We ran PET-OMat-S (machine-learned potential) on Hf substituting for Zr (14-fold site) in Zr3Pt5 (space group P4/mmm) (1 in 12) and found that its substitution energy is -0.1 eV.
We ran r²SCAN on a (10-10)-oriented surface of AgSc6Te2 (space group P-62m) (film thickness 6.7 Å) and found that its surface energy is 1.0 J/m2.
We ran r2SCAN+rVV10 on La substituting for Sr in Sr2PdCuAs2 (space group P-6m2) (1 in 8) (remark: doubtful) and found that its density of states within about 0.4 eV of the Fermi level is 0.183 states/eV per atom.
When a neutral O vacancy in Zr4C2NO (space group R-3m) (32-atom cell) is calculated with HSE06, the density of states within about 0.4 eV of the Fermi level is 0.252 states/eV per atom.
We ran PBEsol on a (010)-oriented surface of Co4Fe4NiPt (space group Amm2) (film thickness 5.4 Å) and found that its mean distance to the nearest neighbour is 2.447 Å, its distance between the film's outermost nuclei is 3.737 Å and its shortest distance between two atoms is 2.379 Å.
When Ca2In4O7N (space group P1) (far pair) is calculated with HSE06, the calculated gap between filled and empty levels is 1.632 eV, the net spin moment of the cell is 2 μB and the largest spin moment on one atom is 0.700 μB.
When a two-dimensional (2D) nanosheet of Br6SnZr (space group C2/m) (2-layer stack) is calculated with LDA, the calculated band gap is 1.9 eV.
When AlGaIn2N4 (space group I-4) is calculated with r²SCAN, the volume is 13 Å³/atom.
We ran r²SCAN on a (11-20)-oriented surface of BrEu2H3 (space group P-3m1) (film thickness 5.9 Å) and found that its electron affinity is 1.4 eV.
We ran PBEsol on a (001)-oriented surface of InLa4Rh (space group C2/c) (film thickness 5.6 Å) and found that its density of states within about 0.2 eV of the Fermi level is 1.290 states/eV per atom.
We ran r²SCAN on a neutral C vacancy (next to 3 Hf and 3 V) in C2Hf5N4V (space group P3m1) (periodic cell with 48 atoms) (remark: doubtful: the cells may be in different spin or electronic states, so their differences needn't come from the stated change) and found that its density of states within about 0.4 eV of the Fermi level is 0.290 states/eV per atom.
When a Pd substitutional on Sb in Sb2SnTe4 (space group R-3m) (on 1 of 8 sublattice sites) is calculated with HSE06, the calculated widest gap near the Fermi level is 0.263 eV and the calculated gap between filled and empty levels is 0.000 eV.
We ran HSE06 on a neutral Sb vacancy (next to 3 Cu) in Ba2CuPtSb2 (space group P-6m2) (periodic cell with 24 atoms) and found that its density of states within about 0.4 eV of the Fermi level is 0.233 states/eV per atom.
We ran r2SCAN+rVV10 on Cl6IrLi2 (space group R-3) and found that its density of states within about 0.4 eV of the Fermi level is 0.481 states/eV per atom, its spin polarisation near the Fermi level is -48.81 % and its largest spin moment on one atom is 0.557 μB.
When CoMoRu5 (space group P3m1) is calculated with PBEsol+DMFT, the largest lasting moment of a d shell in the paramagnet is 0.588 μB and the largest instantaneous moment of a d shell is 1.763 μB.
We ran PBEsol on AgIn3La3Rh2 (space group P31m) and found that its density of states within about 0.4 eV of the Fermi level is 0.683 states/eV per atom.
We ran PET-OMat-S (machine-learned potential) on a neutral native Bi interstitial in BaBiHMg (space group P3m1) (32-atom supercell, elemental reference states) and found that its formation energy is 2.9 eV.
We ran r²SCAN on the (10-10) surface of La3Pd2CuIn3 (space group P-62m) (6.6 Å film) and found that its surface energy is 1.1 J/m2.
We ran WC on BaInPt2Sn (space group P21/m) (remark: doubtful: it includes the strain energy of another functional's geometry) and found that its formation energy is -0.8 eV/atom.
When Pd3Sc2Sn2 (space group R3m) is calculated with r²SCAN, the volume is 19 Å³/atom.
We ran PBEsol on a Mn substitutional on Pt in Cu3Au-type Pt3Ti (on 1 of 24 sublattice sites) and found that its density of states within about 0.4 eV of the Fermi level is 0.605 states/eV per atom, its spin polarisation near the Fermi level is -22.34 % and its largest spin moment on one atom is 2.490 μB.
We ran r²SCAN on a (100)-oriented surface of Au2CsK2 (space group Cmc21) (film thickness 5.1 Å) and found that its mean distance to the nearest neighbour is 3.167 Å, its distance between the film's outermost nuclei is 4.186 Å and its shortest distance between two atoms is 2.828 Å.
We ran PBEsol on the (110) surface of V3Al (space group P4/mmm) (10.8 Å film) and found that its work function is 4.8 eV.
We ran PBEsol on a neutral Rh vacancy in RhSn4 (space group C2/m) (periodic cell with 30 atoms) and found that its density of states within about 0.4 eV of the Fermi level is 0.438 states/eV per atom.
When MgZrNi2 (space group Amm2) is calculated with r2SCAN+rVV10, the volume is 16 Å³/atom.
We ran mBEEF on Co2Hf4SbSn (space group P-1) and found that its density of states within about 0.4 eV of the Fermi level is 0.716 states/eV per atom.
We ran r²SCAN on Co substituting for Ni in YNi3Cu2 (space group P6/mmm) (1 in 18) (remark: doubtful) and found that its substitution energy is 0.4 eV.
When Sb substituting for S (site 3 of 4) in TiSn3S8 (space group P-3m1) (1 in 24) is calculated with LDA (remark: doubtful: the moment doesn't fit the electron count, so bands are partly filled on this k-mesh), the net spin moment of the cell is 0.702 μB and the largest spin moment on one atom is 0.104 μB.
When the (100) surface of Hf2NiSi2 (space group P4/mbm) (9.2 Å film) is calculated with PET-OMat-S (machine-learned potential), the surface energy is 2.0 J/m2.
We ran r²SCAN on a Cu substitutional on Ag in AgBiLa2 (space group P4/mmm) (on 1 of 8 sublattice sites) and found that its substitution energy is 0.6 eV.
When a neutral Al-on-Cu antisite defect (site 1 of 2) in Al6CaCu6 (space group C2/m) (26-atom supercell, elemental reference states) is calculated with PET-OMat-S (machine-learned potential), the formation energy is 0.0 eV.
We ran HSE06 on Ni2Fe2CoPd2 (space group Pm) (remark: doubtful: it includes the strain energy of another functional's geometry) and found that its formation energy is -0.1 eV/atom.